compound & symmetry & case & theory & remark & result \\
\hline
gaseous Ta(NtBu)Br3 & - & name: tribromo(tert-butylimido)tantalum & ωB97X-D3(BJ) & - & Ta-N distance 1.732 Å; Ta-Br distance (center to ligand) 2.437 Å; Br-Ta-Br angle 112 degrees; smallest Br-Ta-N angle 106 degrees; largest Br-Ta-N angle 107 degrees \\
atomic Cl adsorbed on bare InAs(110) & - & coverage 0.64 per nm² & r2SCAN+rVV10 & a self-trapped state could be lower; the gap nearly closes, so it's sensitive to the cell and method & shortest bond from adsorbate Cl to surface In 2.40 Å \\
electron-attachment-induced cleavage of vapor-phase InFI2 into neutral InFI and the atomic iodine anion & - & - & CCSD(T)//ωB97X-D3(BJ) & not checked against measurements & thermochemical threshold energy at 0 K -0.39 eV \\
free-standing rock-salt (Fm-3m) ZnO(110) slab with 10 cation layers & - & adsorbate-free & r2SCAN+rVV10 & not checked against measurements & mean cation Bader charge in cation layer 1 (counted from the surface, mean of both faces) 1.23 e; mean cation Bader charge in cation layer 2 (counted from the surface, mean of both faces) 1.30 e; mean cation Bader charge in cation layer 3 (counted from the surface, mean of both faces) 1.32 e; mean cation Bader charge in cation layer 4 (counted from the surface, mean of both faces) 1.32 e; mean cation Bader charge in cation layer 5 (counted from the surface, mean of both faces) 1.32 e \\
methylated a-SiO2 slab modeling SiOCH, bearing 2.8 Si-CH3 groups and 1.4 OH groups per nm² & - & reaction C-H* + RuO4 → C-(RuO4·H)* at a full inhibitor layer of HCOOH (bound by HCOOH + OH* → CHO2* + H2O; 1.4 per nm²), A = 1.45 nm² per cell & r2SCAN+rVV10 & one patch of a glass that a learned potential made; the slab may have a lower form & reacting H-O distance at the transition state 1.11 Å; reacting O-C distance at the transition state 2.24 Å; reacting C-H distance at the transition state 1.51 Å \\
non-crystalline In–Ga–Zn oxide with [In]:[Ga]:[Zn] = 1:1:4 & - & Ga atom (bonded to 4 O; 3.49 Å from the defect) at an O vacancy holding one H (charge -1; as H on metal; the missing O was bonded to 1 In and 3 Zn; nearest metals Zn at 1.6 Å, Zn at 1.8 Å, In at 2.0 Å, Zn at 2.1 Å and Zn at 3.5 Å) & HSE06 on r2SCAN geometries & such values missed their lab check; a learned potential made the glass; it may ionize in a larger cell; metals trap two of the electrons, and in HSE06 such forms are almost never as stable as charge +1 & quadrupole coupling C_Q of ⁷¹Ga 16.5 MHz \\
wurtzite AlN & P6_3mc, no. 186 & N_i, charge +1, spin 1, about Cs symmetry, nucleus: Al with 4 N at 1.84 to 1.90 Å, 1.9 Å from the atom with the most spin & PBEsol on HSE06 geometries & - & quadrupole coupling eQVzz/h of ²⁷Al 12.3 MHz; net spin on the atom (in its Voronoi cell) 0.033 electrons \\
adlayer of C6H6 on the Si termination of C54-structured TiSi2(111) & - & in-plane cell area 1.82 nm² & rev-vdW-DF2 & a forced packing, past saturation & work function (4.4 per nm²) 3.59 eV; mean Bader charge per adsorbate (4.4 per nm²) -1.20 e \\